Calculated properties

SnS, sheet, +3.2% uniaxial strain along a shortest lattice vector
functional: GGA-PBEsol
remark: doubtful: the k-points may have missed a band edge, or a crossing of bands
ionization potential: 4.45 eV

Hf3TiSe8, sheet, +1% uniaxial strain in its plane, at right angles to a shortest lattice vector, other dimensions held
functional: GGA-PBE
ionization potential: 5.49 eV

HgCl2, ultrathin sheet
functional: r²SCAN
ionization potential: 8.05 eV

PbBr2, ultrathin sheet
functional: GGA-PBE
ionization potential: 7.02 eV

Ga6Se5S, ultrathin sheet
functional: HSE06@PBE
remark: doubtful
ionization potential: 6.33 eV

GeSc2SeTe3, ultrathin sheet
functional: rev-vdW-DF2
remark: doubtful
ionization potential: 4.89 eV

MoSeTe, ultrathin sheet, uniaxial strain of +2.4% in the sheet plane, transverse to the shortest primitive vector
functional: GGA-PBE
ionization potential: 5.06 eV

PTeSbSe2, ultrathin sheet, keeping the PTeAsSe2 lattice
functional: HSE
remark: doubtful
ionization potential: 4.87 eV

GeP, ultrathin sheet
functional: HSE06@PBE
ionization potential: 5.98 eV

BiSbS3, ultrathin sheet, under an in-plane biaxial strain of +0.8%
functional: HSE06@PBE
remark: doubtful
ionization potential: 6.59 eV

LiBr, ultrathin sheet
functional: HSE
ionization potential: 8.12 eV

ordered WSe1.5S0.5, ultrathin sheet, under an in-plane biaxial strain of +1%
functional: GGA-PBE
ionization potential: 5.26 eV